{"compound": "Sr5CaZn6(0 1 0)", "space_group": "Cmmm, No. 65", "system": "film 8.0 angstroms in thickness", "method": "DFT-HSE06", "computed bandgap [eV]": 0.0}
{"compound": "SrNiGe3", "space_group": "I4mm, No. 107", "system": "Co on the Ni site (Co_Ni), sublattice concentration 1/5", "method": "PBEsol+DMFT", "long-time d-shell moment in the paramagnet (maximum over sites) [μ_B]": 0.122, "largest instantaneous d-shell magnetic moment [μ_B]": 1.360}
{"compound": "Rh3Pt", "space_group": "P63/mmc", "system": "(0001) surface, 6.6 Å film", "method": "TASK", "density of electronic states g(E) within roughly 0.2 eV on either side of the Fermi level [states/eV per atom]": 1.687}
{"compound": "ZrAuIn", "space_group": "P63mc", "system": "(11-20) surface, 11.4 Å film", "method": "HISS", "density of electronic states g(E) within roughly 0.2 eV on either side of the Fermi level [states/eV per atom]": 0.474}